DFT results

Calculations on a C atom (bonded to H and 2 C) of intact adsorbed 2,2,6,6-tetramethyl-3,5-heptanedione (enol) on hydroxylated monoclinic HfO2(-111), with 2.3 terminal OH and 2.3 bridging OH per nm² (coverage 0.57 per nm²) with HSE06 ΔSCF on r²SCAN+rVV10 geometries (remark: its lab check passed, but had no case like this; at best metastable, as a reacted form is lower) yield a C 1s binding energy (referenced to the vacuum level of the adsorbate-free surface, calibrated to one measured line) of 289.97 eV.

Calculations on Pca2₁ Hf0.5Zr0.5O2 with 12.5% Y on cation sites, compensated by vacancies on 3.12% of O sites (film orientation (001), biaxial strain -2%, one Hf14Zr14Y4O62 SQS, switching path: uniform, via Pbcm, oxygen through the cation planes) with HSE06 on r²SCAN+rVV10 geometries (remark: not checked against measurements) yield a polarization reversal barrier of 169.9 meV per formula unit.

With r²SCAN-D4/SMD//B3LYP-D4, we obtain for the aqueous cleavage of the Si-C bond of SiF3-CH2SiH3 (a cluster model of SiC or SiCO) by F⁻ with NH4⁺ (with 3 extra waters treated explicitly, 1 mol L⁻¹ preassembled etchant, via an associative path other than the lowest path identified) (remark: this method missed its lab check; rough, as a constrained structure stands in for a saddle) an effective activation Gibbs energy at 25 °C (maximum rise above the lowest preceding minimum, reactants included) of 124.4 kJ mol⁻¹.

Calculations on one impact of a neutral 25 eV Kr atom on F-modified Si(100) (13.5 F nm⁻² added to the bare p(2×2) buckled-dimer reconstruction) (incidence along the normal, impact parameter b = 1.30 Å to F at height 0.8 Å above the top and b = 1.50 Å to F at height 0.6 Å above the top, aimed 0.1 Å from the highest Si atom, slab at 0 K, at maximum projectile force) with r²SCAN+rVV10 on r²SCAN geometries (remark: not checked against measurements; one trajectory, not a mean) yield an E_pot − E_pot(slab at rest, projectile at ∞) of 10.09 eV.

Calculations on an O vacancy near the interface of orthorhombic HfO2(100) on amorphous Al2O3 (0.7 Å into the amorphous Al2O3 from interface 1, total charge +1, reaction: H in the O vacancy → the vacancy + H on a nearby anion) with HSE06 + transition-state theory with a kT/h prefactor (remark: one path at one site in one model; an end point may not be fully relaxed; not checked against measurements) yield a common logarithm of the forward rate coefficient in s⁻¹, with zero-point correction, at 125 °C of -32.8 and a common logarithm of the forward rate coefficient in s⁻¹, with zero-point correction, at 400 °C of -13.9.

With HSE06, we obtain for Mg on In's site near the interface of amorphous HfO2 on amorphous In3GaZn2O8 (1.1 Å into the amorphous In3GaZn2O8 from interface 2, at a site bonded to 6 O) (remark: one site in one model; the glass itself may hold the carrier; involves a charge at which the stack's own anions bond to each other; not converged with the cell's size; this method missed its lab check; includes rebonding) a total mass-weighted displacement, +1/-1 of 14.8 amu^½ Å.

With HSE06, we obtain for a Si vacancy near the interface of Al2O3 on Si(001) (8.6 Å into the Si from interface 1, the upper (001) face of Si against Al2O3, at a site bonded to 4 Si) (remark: one site in one model; the defect moves or rebonds away from this site; this method missed its lab check) a (-1/-2) charge transition level above the Si VBM of 1.05 eV, a (-1/-2) charge transition level below the CBM of Si of 0.07 eV, a Fermi level above the amorphous Al2O3 VBM at which charge states -1 and -2 have equal formation energy of 3.27 eV and an energy from the -1/-2 transition level up to the amorphous Al2O3 CBM of 2.17 eV.

Calculations on Mg on Sn's site in rutile SnO2 (space group P42/mnm) (net spin 1 μB at charge -1 and 0 μB at charge -2) with HISS (remark: such values missed their lab check) yield a photoluminescence linewidth at 0 K for recombination of a conduction-band electron with the defect in charge state -1 of 0.56 eV.

With PBEsol, we obtain for adsorbed Cu* on the (100) facet of TiN (titanium nitride) (space group Fm-3m, #225) (non-reconstructed (501) slab, steps ∥ [010], 10.5 Å terraces, 8.4 Å of step per Cu atom) (remark: the same calculation in r2SCAN+rVV10 missed its lab check) an energy gain on moving from the preferred terrace site to the preferred step site (positive if more stable at the step) of 1.38 eV, a change in step line energy upon Cu segregation from the terrace to the step edge of -164 meV/Å, a log10 of the step-to-terrace site occupancy ratio (most stable site of each, dilute Boltzmann estimate at 25 °C) of 23.4, a log10 of the step-to-terrace site occupancy ratio (most stable site of each, dilute Boltzmann estimate at 200 °C) of 14.7 and a log10 of the step-to-terrace site occupancy ratio (most stable site of each, dilute Boltzmann estimate at 400 °C) of 10.3.

Calculations on an O atom (bonded to 1 Ga and 3 Zn; 2.87 Å from the defect) at an O vacancy holding one H (charge +1; as H on metal; the missing O was bonded to 1 Ga and 2 Zn; nearest metals Ga at 1.7 Å, Zn at 2.0 Å, Zn at 2.1 Å, Ga at 3.0 Å and Zn at 3.4 Å) in a-Ga-Zn-O (cation ratio Ga:Zn = 1:2) with HSE06 on r²SCAN geometries (remark: such values missed their lab check; a learned potential made the glass) yield a C_Q (e²qQ/h) of ¹⁷O of -2.71 MHz.

Calculations on a Ta_Ga center in GaAs (gallium arsenide) (charge +1, spin 1/2, about D2d symmetry, nucleus: Ta with 4 As at 2.50 Å, part of the defect and with the most spin) with HSE06 (remark: transition-metal guests' couplings missed their lab check; much of the isotropic part may be the PAW potential's error; the PAW potential made test molecules' isotropic parts too large; the orbital term is left out, and may be large; the isotropic part lacks core polarization; in a test radical the isotropic part was over 25% off the all-electron value) yield a Fermi contact term of the ¹⁸¹Ta hyperfine coupling of -132 MHz.

Calculations on the gas-phase protolysis TaI5 + PH3 → Ta(PH2)I4 + HI with transition-state theory with Eckart tunneling on PBE0-D3(BJ)//ωB97X-D3(BJ) (remark: the same calculation in ωB97M-V missed its lab check on rates) yield a log10 k_HPL at 100 °C (k in cm³/molecule/s) of -21.6, a log10 k_HPL at 200 °C (k in cm³/molecule/s) of -19.9, a log10 k_HPL at 300 °C (k in cm³/molecule/s) of -18.7 and a log10 k_HPL at 400 °C (k in cm³/molecule/s) of -17.8.

Calculations on the etch step (*NH)2(*O)Si(OH) + HF(g) + NH3(g) → (*NH)(*O)SiF(OH) + *NH2 + NH3(g) (HF breaking the Si-N back bond, with NH3 as the proton's relay) on amorphous Si2N2O with 1.7 NH2, 3.4 OH and 3.4 NH per nm² (at the Si that starts bonded to O at 1.62, O at 1.66, N at 1.70 and N at 1.73 Å, whose 1.73 Å bond breaks, 1.18 nm² cell) with r²SCAN+rVV10 (remark: this method missed its lab check on barriers; a higher saddle may lie on the way; a proton is already shared or passed in the adsorbed state; its edge-sharing tetrahedra may be unusually reactive; one patch of a glass that a learned potential made; one site of one small amorphous model; the surface is metastable, as it has a lower form) yield an E(TS) − E(adsorbed reactants) of 1.18 eV.

Calculations on the rupture of the Si–N bond of Si(NH2)F2-NHSiH3 (a molecular model of silicon nitride) by the OH⁻ anion together with the N(CH3)4⁺ cation in water (associative reaction path, 1 M etchant as a preformed complex, 3 added explicit waters) with PBE0-D3(BJ)/SMD//B3LYP-D4 (remark: this method missed its lab check) yield a ΔG_RC relative to isolated reactants (T = 25 °C) of 23.6 kJ mol⁻¹, a ΔG for forming the first intermediate, an adduct, from the separate reactants at 25 °C of -43.2 kJ mol⁻¹, a ΔG‡(TS2, H transfer) measured from the separated reactants at 25 °C of 5.8 kJ mol⁻¹, a G(INT2, adduct) − G(separated reactants) at 25 °C of 4.8 kJ mol⁻¹ and a G(product complex) − G(separated reactants) at 25 °C of -64.3 kJ mol⁻¹.

Calculations on the C_O-Y_Zr complex in ordered Hf0.5Zr0.5O2 (space group Pc, #7) (alloy with ordered site occupancies, energetically preferred defect structure taken separately for each charge) with HSE06 (remark: not checked against measurements) yield an E_f(strained) − E_f(unstrained) for q = -1 at E_F = E_VBM, hydrostatic ΔV/V_0 = -1.5% of 210 meV, an E_f(strained) − E_f(unstrained) for q = -1 at E_F = E_VBM, hydrostatic ΔV/V_0 = +1.5% of -195 meV, a formation enthalpy change of the defect in charge state -1 with -2% equibiaxial strain in the (001) plane, Fermi energy at the valence-band edge of 163 meV, a formation enthalpy change of the defect in charge state -1 with +2% equibiaxial strain in the (001) plane, Fermi energy at the valence-band edge of -126 meV, a formation energy change ΔE_form at the VBM for defect charge -1 (uniaxial stress ∥ [100], -1% strain) of 59 meV and a formation energy change ΔE_form at the VBM for defect charge -1 (uniaxial stress ∥ [100], +1% strain) of -53 meV.

Calculations on Cr on Al's site in alpha-Al2O3 (space group R-3c) (charge -2, spin 5/2, about C3 symmetry, nucleus: Al with 6 O at 1.83 to 1.99 Å, 3.24 Å from the atom with the most spin, mean of 3 alike) with r²SCAN on HSE06 geometries yield an e²qQ/h of ²⁷Al of -7.11 MHz and a net spin within the atom's Voronoi cell of 0.003 electrons.